DFT results

formula; space group; system; theory; remark; magnetization M [μB per atom]
LaTi2FeO6; R3; -; vdW-DF-C09; -; 0.30
LaMnGe (lanthanum manganese germanide); Pmmn; ↑↓↑↓ spin order; LDA; -; 0.00
Mn3Pt5; P4/mmm; -; r²SCAN; not the ground state; 1.71
MnNi5Al4; P4/mmm; -; GGA-PBEsol; -; 0.42
Ta3Co2Mo4 intermetallic; P-3m1; -; optPBE-vdW; -; 0.36
Fe2Pt3Mn2 intermetallic; C2/m; -; HSE06; not the ground state; 2.30
MnNi5Al; P4/mmm; -; r²SCAN; not the ground state; 0.13
VSTe; I212121; on the lattice of SnSTe; r²SCAN; -; 0.33